Calculated properties

crystal & symmetry & case & theory & remark & result \\
\hline
CaF$_2$ & P$\bar{6}$2m, #189 & neutral vacancy on the Ca sublattice (site 1 of 2), 27-atom supercell, F-rich conditions & DFT (r2SCAN) & - & E$_f$ 2.41 eV \\
Co2AlGe2 & - & (0001) film, about 9 Å thick (on the ordered crystal's own axes), with Ga for the outermost Ge & DFT (PBEsol) & - & workfunction 4.80 eV \\
La2FePdO6 & R-3 & neutral Fe-on-La antisite, 30-atom cell, from the pure elements & DFT (PBEsol) & not the ground state & E$_f$ 7.32 eV \\
Sc$_2$CoSi$_2$ & P4/mbm, #127 & (100)-oriented surface, t$_{film}$ = 12.2 Å & hybrid DFT (HSE06) & doubtful: it includes the strain energy of another functional's geometry & surface energy per unit area 1.93 J/m^2 \\
In$_3$AsS$_3$ & Cm, #8 & - & DFT (LDA) & doubtful: it includes the strain energy of another functional's geometry & heat of formation -0.46 eV per atom \\
V4Mo3 & R-3m & Ti substituting for V (site 1 of 2), 1 in 16 & DFT (r2SCAN) & - & unit-cell parameter a 4.302 Å; c-axis lattice parameter 18.69 Å; average distance from the impurity site to the 14 nearest atoms 2.838 Å; volumetric strain based on volume per atom 0.772 % \\
HfTaB4 & P6/mmm & (11-20) surface, 4.7 Å film & r²SCAN+SOC & - & mean density of states in a window of roughly ±0.2 eV centred on E$_F$ 0.395 states/eV per atom \\
CaCuAs & P6$_3$/mmc, #194 & Ge atom occupying an As lattice site, 1 out of 8 & mBEEF & doubtful: it includes the strain energy of another functional's geometry & substitution energy 1.10 eV \\
Sn2SiGeO8 & I-4m2 & - & DFT (PBEsol) & - & calculated E$_g$ 1.64 eV \\
InBSb$_2$ & P3m1, #156 & - & MS-B86bl & - & average volume per atom 26.0 A^3/atom \\
Mg$_3$ZrPt$_2$ & Pmc2$_1$, #26 & neutral C at an interstitial site, 24-atom host supercell, chemical potentials taken from the elemental phases & DFT (r2SCAN) & - & E$_f$ 0.83 eV \\
SrMgLaIn & F$\bar{4}$3m, #216 & - & hybrid DFT (HSE06) & - & mean density of states in a window of roughly ±0.4 eV centred on E$_F$ 0.524 states/eV per atom \\
La9InAl2 & P4/mmm & - & DFT (r2SCAN) & - & unit-cell parameter a 5.011 Å; c-axis lattice parameter 15.07 Å \\
Zr$_7$TaAu$_2$C$_4$As$_2$ & Cm, #8 & dopants far apart & hybrid DFT (HSE06) & - & mean density of states in a window of roughly ±0.4 eV centred on E$_F$ 0.417 states/eV per atom \\
HfVGa & P4/nmm, #129 & (100)-oriented surface, t$_{film}$ = 7.4 Å & DFT (r2SCAN) & - & surface energy per unit area 2.39 J/m^2 \\
CaY$_2$SnN & P4/mmm, #123 & neutral N self-interstitial, 30-atom host supercell, chemical potentials taken from the elemental phases & DFT (LDA) & doubtful: it includes the strain energy of another functional's geometry & E$_f$ -2.16 eV \\